Simulation summary

r2SCAN+rVV10 with HSE06 band edges gives the Cmcm TaB (010)/F-43m ZnSe (110) interface (remark: this method failed a lab check: a barrier's change between two metals on one substrate) an electron Schottky barrier of 0.728 eV and a hole Schottky barrier of 1.61 eV.

r2SCAN+rVV10 with HSE06 band edges predicts that Fm-3m Pt(100) on P-43m Cu3VSe4(100) (remark: this method failed a lab check: a barrier's change between two metals on one substrate) has an electron Schottky barrier of 0.665 eV and a hole Schottky barrier of 1.03 eV.

r²SCAN gives the (111) surface of CaGa4O7 (C2/c) a surface energy per unit area of 1.09 J/m².

r2SCAN+rVV10 with HSE06 band edges gives monolayer PbO stacked on monolayer Mo0.75W0.25Se2 (remark: this method failed a lab check: barrier for holes) a VBO (Mo0.75W0.25Se2 − PbO) of -0.0198 eV.

r2SCAN+rVV10 gives P63/mmc Mg (0001) on top of P6/mmm MgB2 (0001) a W_sep of 3.72 J/m², a shortest interatomic distance across the interface of 2.35 Å and a contact potential across the interface of -1.70 eV.

r2SCAN+rVV10 predicts that Pm-3m LaSn3 (100) on top of Fm-3m ThP (100) has a W_sep of 1.40 J/m², a shortest interatomic distance across the interface of 2.53 Å and a contact potential across the interface of 0.610 eV.

r2SCAN+rVV10 predicts that P42/mnm RuO2 (100) on top of F-43m AlP (110) (remark: this method failed a lab check: work of separation) has a W_sep of 2.11 J/m².

r2SCAN+rVV10 gives P63/mmc BaNiO3(11-20) on Fm-3m CsF(100) a W_sep of 0.727 J/m², a shortest interatomic distance across the interface of 2.62 Å and an interface dipole barrier of 1.96 eV.